ordered Cd$_{0.25}$Hg$_{0.5}$Zn$_{0.25}$S [I-42m], antimony replacing sulfur, 1 in 16; DFT-r2SCAN (remark: doubtful); net spin moment of the cell 0.333 μB; largest spin moment on one atom 0.086 μB
Ca$_3$HfPd$_4$ [P4/mmm], neutral carbon interstitial, 32-atom cell; DFT (LDA); density of states within about 0.4 eV of the Fermi level 0.483 states/eV per atom
BaAg2Ge2 [I4/mmm], Ga substituting for Ge, 25% Ga; DFT-r2SCAN; density of states within about 0.4 eV of the Fermi level 0.367 states/eV per atom
orthorhombic CeRu2CP [Cmcm]; PET-OMat-S (machine-learned potential); volume 15.1 Å³ per atom
MgCu$_2$SiS$_2$Se$_2$ [Fmm2]; DFT-HSE06; volume 20.4 Å³ per atom
Hf1 S6 Sn1 Ti1 [R3], free-standing 2D crystal, 2 layers; MS1; electron effective mass 0.57 electron masses
(110)-oriented Li$_2$CaBr$_4$ surface [C2/m], 8.1 Å film; r2SCAN+D3(BJ); electron affinity 2.16 eV
Pd$_3$Ni$_3$Ag$_2$Sn$_4$ [P2/m], neutral palladium vacancy (11-fold site), 24-atom cell; DFT-PBEsol; density of states within about 0.4 eV of the Fermi level 0.408 states/eV per atom
CsZnAgS$_2$ [Cmme]; DFT-HSE06; volume 27.4 Å³ per atom
Nb2Sn3 [Cmce], (001) surface, 14.2 Å film; PET-OMat-S (machine-learned potential); surface energy 1.30 J/m²
LaZnRhGe2 [I-4m2], neutral Rh vacancy, 25-atom cell, from the pure elements; r2SCAN+SOC (remark: doubtful: it includes the strain energy of another functional's geometry); formation energy 1.23 eV
Zr2NiAsP [P63/mmc], neutral Ni-on-Zr antisite, 30-atom cell; HSEsol; density of states within about 0.4 eV of the Fermi level 0.295 states/eV per atom
ordered ScSe$_{0.5}$S$_{0.5}$ [R3m]; DFT-r2SCAN; density of states within about 0.2 eV of the Fermi level 0.201 states/eV per atom; mean Fermi velocity 2.624 10⁵ m/s
Fe$_{13}$Ga$_3$ [Amm2]; PET-OMat-S (machine-learned potential); volume 12.0 Å³ per atom
(100)-oriented YZn$_2$Ga$_2$ surface [P4/nmm], 4.1 Å film; SevenNet-0 (machine-learned potential); surface energy 0.90 J/m²
In6P5As [Pm], Sn substituting for As, 1 in 4; DFT-r2SCAN (remark: doubtful); substitution energy 1.96 eV
InSbSnS [R3m]; DFT-r2SCAN; lattice constant a 4.798 Å; lattice constant c 18.59 Å; density 5.207 g/cm³; mean distance to the nearest neighbour 2.692 Å; mean distance from Sb to its 4 nearest neighbours 2.886 Å
In4AlAs5 [I-4], Ga substituting for In, 1 in 16; r2SCAN+D3(BJ)-ATM+SOC; computed widest gap near the Fermi level 0.493 eV; computed gap between filled and empty levels 0.493 eV
ScZn$_3$InO$_6$ [R3m]; DFT (LDA); computed widest gap near the Fermi level 1.488 eV; computed gap between filled and empty levels 1.488 eV
VHf$_3$TaS$_{10}$ [P3m1]; rVV10; density of states within about 0.4 eV of the Fermi level 0.328 states/eV per atom; spin polarisation near the Fermi level 46.87 %; largest spin moment on one atom 1.149 μB
NbGa$_5$Se$_9$ [P1], far pair; DFT-PBEsol; net spin moment of the cell 4 μB; largest spin moment on one atom 1.066 μB; interaction energy of the pair (negative for attraction) -0.023 eV
Ca$_2$LaYGa$_4$Ge$_4$ [C2/m]; MACE-MPA-0 (machine-learned potential); formation energy -0.61 eV per atom
(110)-oriented TaNbVW surface [F-43m], 6.7 Å film; HISS+SOC; work function 4.99 eV
InAl$_3$BAs$_5$ [R3m], gallium replacing indium, 1 in 4; DFT-PBEsol; computed gap between filled and empty levels 0.000 eV